Simulation summary

Crystal, Space group, Method, Result
GeS3Sb, "R-3, #148", LDA, elastic stiffness constant C33 38.13 GPa; elastic stiffness constant C44 14.48 GPa; ν_VRH 0.280
Br2ClCs3, "P-3m1, #164", PBEsol+SOC, elastic stiffness constant C33 17.57 GPa; elastic stiffness constant C44 10.01 GPa; ν_VRH 0.304; polycrystalline P-wave velocity 2.395 km s⁻¹; transverse acoustic velocity vT in polycrystalline form 1.270 km s⁻¹; Debye characteristic temperature from elastic data 119.2 K
Cu3CdZn2S6, P3m1, PBEsol, elastic stiffness constant C33 155.3 GPa; elastic stiffness constant C44 16.99 GPa; ν_VRH 0.378; polycrystalline P-wave velocity 4.879 km s⁻¹; transverse acoustic velocity vT in polycrystalline form 2.163 km s⁻¹; Debye characteristic temperature from elastic data 273.4 K
CNNbTa, "P-6m2, #187", PBEsol, elastic stiffness constant C33 824.2 GPa; elastic stiffness constant C44 149.2 GPa; ν_VRH 0.252; polycrystalline P-wave velocity 7.110 km s⁻¹; transverse acoustic velocity vT in polycrystalline form 4.096 km s⁻¹; Debye characteristic temperature from elastic data 609.7 K
ordered In0.2Ga0.4Al0.4N, "I-4m2, #119", PBEsol, elastic stiffness constant C33 246.4 GPa; elastic stiffness constant C44 129.8 GPa; ν_VRH 0.280; empirically predicted hardness HV 14.06 GPa; polycrystalline P-wave velocity 7.549 km s⁻¹; transverse acoustic velocity vT in polycrystalline form 4.172 km s⁻¹
Cu2S4TiZn, "I-42m, #121", AM05, elastic stiffness constant C33 96.13 GPa; elastic stiffness constant C44 21.82 GPa; ν_VRH 0.389; polycrystalline P-wave velocity 5.086 km s⁻¹; transverse acoustic velocity vT in polycrystalline form 2.165 km s⁻¹; Debye characteristic temperature from elastic data 274.2 K
GeRu6Si2, "P-6, #174", PBEsol, elastic stiffness constant C33 385.5 GPa; elastic stiffness constant C44 137.2 GPa; ν_VRH 0.325; polycrystalline P-wave velocity 6.278 km s⁻¹; transverse acoustic velocity vT in polycrystalline form 3.200 km s⁻¹; Debye characteristic temperature from elastic data 448.1 K
CaMgSi, "P4/nmm, #129", PBEsol, elastic stiffness constant C33 92.77 GPa; elastic stiffness constant C44 37.35 GPa; ν_VRH 0.209; polycrystalline P-wave velocity 6.677 km s⁻¹; transverse acoustic velocity vT in polycrystalline form 4.050 km s⁻¹; Debye characteristic temperature from elastic data 469.9 K
Zr2TiHfN4, P3m1, PBEsol, elastic stiffness constant C33 572.3 GPa; elastic stiffness constant C44 112.8 GPa; ν_VRH 0.258; polycrystalline P-wave velocity 7.412 km s⁻¹; transverse acoustic velocity vT in polycrystalline form 4.231 km s⁻¹; Debye characteristic temperature from elastic data 627.6 K
Ga2NbRh3, "P4/mmm, #123", PBEsol, elastic stiffness constant C33 342.2 GPa; elastic stiffness constant C44 120.1 GPa; ν_VRH 0.303; polycrystalline P-wave velocity 5.858 km s⁻¹; transverse acoustic velocity vT in polycrystalline form 3.112 km s⁻¹; Debye characteristic temperature from elastic data 429.3 K
ordered Zr0.5Ti1.5CS, "P3m1, #156", PBEsol, elastic stiffness constant C33 367.3 GPa; elastic stiffness constant C44 170.2 GPa; ν_VRH 0.205; polycrystalline P-wave velocity 8.479 km s⁻¹; transverse acoustic velocity vT in polycrystalline form 5.164 km s⁻¹; Debye characteristic temperature from elastic data 725.4 K
AlCl6MgTl, "P312, #149", HSE06, elastic stiffness constant C33 23.06 GPa; elastic stiffness constant C44 6.71 GPa; ν_VRH 0.308; polycrystalline P-wave velocity 3.282 km s⁻¹; transverse acoustic velocity vT in polycrystalline form 1.730 km s⁻¹; Debye characteristic temperature from elastic data 189.7 K
Rb2KAlF6, P-3m1, PBEsol, elastic stiffness constant C33 53.42 GPa; elastic stiffness constant C44 5.91 GPa; ν_VRH 0.220; polycrystalline P-wave velocity 3.062 km s⁻¹; transverse acoustic velocity vT in polycrystalline form 1.835 km s⁻¹; Debye characteristic temperature from elastic data 220.8 K
Ni3RuY2, "R-3m, #166", HSE06, elastic stiffness constant C33 199.9 GPa; elastic stiffness constant C44 37.57 GPa; ν_VRH 0.375; polycrystalline P-wave velocity 4.812 km s⁻¹; transverse acoustic velocity vT in polycrystalline form 2.149 km s⁻¹; Debye characteristic temperature from elastic data 288.8 K
Cu2GeTe3, "P31m, #157", PBEsol, elastic stiffness constant C33 95.89 GPa; elastic stiffness constant C44 12.83 GPa; ν_VRH 0.420; polycrystalline P-wave velocity 3.355 km s⁻¹; transverse acoustic velocity vT in polycrystalline form 1.242 km s⁻¹; Debye characteristic temperature from elastic data 141.1 K
Hf2LaNaO6, "R3, #146", r2SCAN, elastic stiffness constant C33 200.4 GPa; elastic stiffness constant C44 53.26 GPa; ν_VRH 0.307; polycrystalline P-wave velocity 5.621 km s⁻¹; transverse acoustic velocity vT in polycrystalline form 2.965 km s⁻¹; Debye characteristic temperature from elastic data 416.5 K